| Compound | Space group | Method | Result |
|---|---|---|---|
| Mg5Ag4Au | P4/mmm, tetragonal | r2SCAN | shear modulus 31.6 GPa; Young's modulus 83.0 GPa; Poisson ratio 0.31; density 6.96 g/cm³; hydrostatic bulk modulus 74.7 GPa; universal anisotropy index 2.8 |
| FrEuMo2O8 | P-3m1, trigonal | HSE06 | sizes of the largest moments within atomic spheres (Eu) 5.88 μB |
| P2Te3O11 | P21/c, monoclinic | r²SCAN shifted to the HSE06 gap | refractive index at long wavelengths 1.92; electronic permittivity 3.70; refractive index at 589 nm 1.97; birefringence at long wavelengths 0.101; birefringence at 589 nm 0.115; Abbe number 30 |
| ScPt2Sn | Pmmn, orthorhombic | r2SCAN | mean Bader charge (Sc) 1.65 e; mean Bader charge (Pt) -1.11 e; mean Bader charge (Sn) 0.57 e |